Computed values

HSE06 on r2SCAN geometries predicts that an O atom (bonded to 3 Ga; 3.08 Å from the defect) at interstitial H (charge -1; as H on metal; nearest metals Ga at 1.5 Å, Ga at 2.4 Å, Ga at 2.6 Å, Ga at 3.0 Å and Ga at 3.1 Å) in amorphous GaZnO_x (Ga/Zn = 5/1) (remark: such values missed their lab check; a learned potential made the glass; usually not the lowest form at this charge) has a nuclear quadrupole coupling constant C_Q of ¹⁷O of 5.68 MHz.

r2SCAN with semicore states gives an O atom (bonded to 4 Ga at 1.96 to 2.06 Å) in amorphous Ga2O3 (defect-free, quenched sample 6) (remark: such values missed their lab check; a learned potential made the glass) a nuclear quadrupole coupling constant C_Q of ¹⁷O of -1.84 MHz.

r2SCAN with semicore states gives an O atom (bonded to 2 In and 1 Zn at 2.02 to 2.12 Å) in amorphous In-Zn oxide (In:Zn = 1:2) (defect-free, quenched sample 6) (remark: such values missed their lab check; a learned potential made the glass) a nuclear quadrupole coupling constant C_Q of ¹⁷O of 4.50 MHz.

LAK on r2SCAN geometries predicts that an O atom (bonded to 2 Ga and 2 Zn; 1.78 Å from the defect) at an O vacancy with one H 4.0 Å away (charge -1; as H on metal; the missing O was bonded to 2 Ga and 2 Zn; the metals nearest to the vacant site are Ga at 1.3 Å, Zn at 1.8 Å, Zn at 2.0 Å, Zn at 3.1 Å and Ga at 3.6 Å) in amorphous In-Ga-Zn-O (In:Ga:Zn = 1:3:6) (remark: such values missed their lab check; a learned potential made the glass; metals trap two of the electrons, and in HSE06 such forms are almost never as stable as charge +1; includes a lasting rearrangement of the glass) has a nuclear quadrupole coupling constant C_Q of ¹⁷O of 2.47 MHz.

HSE06 on r2SCAN geometries predicts that an O atom (bonded to 3 Ga; 2.07 Å from the defect) at interstitial H (charge +1; as a hydroxyl; nearest metals Ga at 2.3 Å, Ga at 2.5 Å, Ga at 2.5 Å, Ga at 2.7 Å and Ga at 3.2 Å) in amorphous InGaO_x (In/Ga = 1/5) (remark: such values missed their lab check; a learned potential made the glass; the sign means little, as η is near 1) has a nuclear quadrupole coupling constant C_Q of ¹⁷O of 4.25 MHz.

HSE06 on r2SCAN geometries gives an O atom (bonded to 4 In; 3.07 Å from the defect) at an O vacancy (charge 0; the missing O was bonded to 4 In; nearest metals In at 2.0 Å, In at 2.1 Å, In at 2.3 Å, In at 2.8 Å and In at 3.4 Å) in amorphous form of In<sub>2</sub>O<sub>3</sub> (remark: such values missed their lab check; a learned potential made the glass; the structure isn't a minimum in HSE06; it may ionize in a larger cell) a nuclear quadrupole coupling constant C_Q of ¹⁷O of 2.06 MHz.

r2SCAN with semicore states predicts that an O atom (bonded to 2 In and 1 Zn at 1.96 to 2.14 Å) in amorphous In-Ga-Zn-O (In:Ga:Zn = 5:1:3) (defect-free, quenched sample 6) (remark: such values missed their lab check; a learned potential made the glass) has a nuclear quadrupole coupling constant C_Q of ¹⁷O of 4.01 MHz.

LAK on r2SCAN geometries predicts that an O atom (bonded to 1 In and 2 Zn; 2.78 Å from the defect) at an O vacancy holding one H (charge -1; as H on metal; the missing O was bonded to 2 Ga and 1 Zn; nearest metals Ga at 1.5 Å, Ga at 1.7 Å, Zn at 2.1 Å, Zn at 3.2 Å and Zn at 3.4 Å) in amorphous In-Ga-Zn-O (In:Ga:Zn = 1:1:2) (remark: such values missed their lab check; a learned potential made the glass; metals trap two of the electrons, and in HSE06 such forms are almost never as stable as charge +1) has a nuclear quadrupole coupling constant C_Q of ¹⁷O of 3.56 MHz.

LAK on r2SCAN geometries gives an O atom (bonded to 1 Ga and 3 Zn; to 1 Ga and 2 Zn without the defect; 3.16 Å from the defect) at interstitial H (charge -1; as H on metal; nearest metals Zn at 1.6 Å, In at 2.6 Å, Zn at 2.7 Å, Ga at 3.1 Å and Zn at 3.1 Å) in amorphous In-Ga-Zn-O (In:Ga:Zn = 5:1:6) (remark: such values missed their lab check; a learned potential made the glass; usually not the lowest form at this charge; includes a lasting rearrangement of the glass) a nuclear quadrupole coupling constant C_Q of ¹⁷O of 2.87 MHz.

r2SCAN with semicore states gives an O atom (bonded to 1 In and 2 Ga at 1.82 to 2.05 Å) in amorphous In-Ga oxide (In:Ga = 1:2) (defect-free, quenched sample 8) (remark: such values missed their lab check; a learned potential made the glass) a nuclear quadrupole coupling constant C_Q of ¹⁷O of 4.84 MHz.

r2SCAN with semicore states gives an O atom (bonded to 3 In and 1 Zn at 2.01 to 2.29 Å) in amorphous In-Ga-Zn-O (In:Ga:Zn = 3:2:1) (defect-free, quenched sample 6) (remark: such values missed their lab check; a learned potential made the glass) a nuclear quadrupole coupling constant C_Q of ¹⁷O of 1.40 MHz.

LAK on r2SCAN geometries gives an O atom (bonded to 3 Ga; 2.66 Å from the defect) at an O vacancy (charge +2; the missing O was bonded to 1 In and 2 Ga; nearest metals In at 2.4 Å, Ga at 2.9 Å, In at 3.3 Å, Ga at 3.4 Å and Ga at 3.5 Å) in amorphous In-Ga oxide (In:Ga = 1:1) (remark: such values missed their lab check; a learned potential made the glass; includes a lasting rearrangement of the glass) a nuclear quadrupole coupling constant C_Q of ¹⁷O of 4.52 MHz.

HSE06 on r2SCAN geometries predicts that an O atom (bonded to 1 In and 2 Ga; 3.98 Å from the defect) at an O vacancy holding one H (charge +1; as H on metal; the missing O was bonded to 1 In, 1 Ga and 1 Zn; nearest metals Ga at 1.9 Å, In at 2.1 Å, Zn at 2.2 Å, Ga at 3.5 Å and Zn at 3.6 Å) in amorphous In-Ga-Zn-O (In:Ga:Zn = 1:4:1) (remark: such values missed their lab check; a learned potential made the glass) has a nuclear quadrupole coupling constant C_Q of ¹⁷O of 4.74 MHz.

LAK on r2SCAN geometries predicts that an O atom (bonded to 1 In and 3 Zn at 1.94 to 2.19 Å) in amorphous In-Ga-Zn-O (In:Ga:Zn = 2:1:3) (defect-free, quenched sample 6) (remark: such values missed their lab check; a learned potential made the glass) has a nuclear quadrupole coupling constant C_Q of ¹⁷O of 1.20 MHz.

HSE06 on r2SCAN geometries gives an O atom (bonded to 4 In; 3.48 Å from the defect) at interstitial H (charge -1; as a hydroxyl; nearest metals In at 2.6 Å, In at 2.8 Å, In at 2.8 Å, In at 2.8 Å and In at 2.8 Å) in amorphous InZnO_x (In/Zn = 5/1) (remark: such values missed their lab check; a learned potential made the glass; it may ionize in a larger cell; metals trap two of the electrons, and in HSE06 such forms are almost never as stable as charge +1; includes a lasting rearrangement of the glass; the sign means little, as η is near 1) a nuclear quadrupole coupling constant C_Q of ¹⁷O of -2.07 MHz.

LAK on r2SCAN geometries gives an O atom (bonded to 4 Zn; 3.79 Å from the defect) at interstitial H (charge -1; as a hydroxyl; nearest metals Zn at 2.3 Å, Zn at 2.5 Å, Zn at 2.8 Å, Zn at 3.0 Å and Zn at 3.4 Å) in amorphous GaZnO_x (Ga/Zn = 1/5) (remark: such values missed their lab check; a learned potential made the glass; metals trap two of the electrons, and in HSE06 such forms are almost never as stable as charge +1; includes a lasting rearrangement of the glass; the sign means little, as η is near 1) a nuclear quadrupole coupling constant C_Q of ¹⁷O of 2.61 MHz.